crystal, case, theory, remark, "Ea,des of the gaseous product at 250 °C (Arrhenius) [eV]", log10 k in s⁻¹ for the product desorption step at 250 °C
a-SiO2 (4.1 OH/nm²), "reaction O-H* + EtI → O-C2H5* + HI (EtI = iodoethane), supercell area 1.45 nm², p_gas = 10 Pa", transition-state theory on optB88-vdW//r2SCAN+rVV10, not checked against measurements; one patch of a glass that a learned potential made; the slab has a lower form, 0.51, 10.5